Simulation summary

HgAlS2 (C2/m, #12)
functional: r2SCAN+D4
E_form: -0.84 eV per atom

Cu2Sn3S7 (P6_3, #173)
functional: DFT-r2SCAN
E_form: -0.36 eV per atom

K3Pt2H8 (P4/mmm, #123)
functional: r2SCAN+rVV10
E_form: -0.28 eV per atom

ThAg2Hg (Fm-3m, #225)
functional: DFT-PBEsol
E_form: -0.18 eV per atom

ScMg2CSb (P4/mmm, #123)
functional: LAK
E_form: -0.36 eV per atom

Li5VO2F4 (P-3m1, #164)
functional: DFT-HSE06
E_form: -2.90 eV per atom

NbZn2Ga (P4_2/mmc, #131)
functional: DFT-r2SCAN
E_form: -0.32 eV per atom

Sr2HgO2Cl2 (C2/m, #12)
functional: DFT-r2SCAN
E_form: -2.30 eV per atom

NaNbTeS (P2_1/m, #11)
functional: DFT-r2SCAN
E_form: -1.00 eV per atom

Tl4SeCl2 (I-42d, #122)
functional: r2SCAN+rVV10
E_form: -0.85 eV per atom

SrMg3Sb2H2 (P-3m1, #164)
functional: DFT-r2SCAN
E_form: -0.52 eV per atom

Li2NiH4 (P4/mmm)
functional: DFT-r2SCAN
E_form: -0.31 eV per atom

Y2PdAu (Fm-3m, #225)
functional: DFT-PBE
E_form: -0.87 eV per atom

CoAl2 (Fm-3m)
functional: DFT-PBEsol
E_form: -0.28 eV per atom

TaPt3 (Pmmn, #59)
functional: r2SCAN+rVV10
E_form: -0.77 eV per atom

Na7Te2F3 (P4/mmm, #123)
functional: DFT-r2SCAN
E_form: -2.01 eV per atom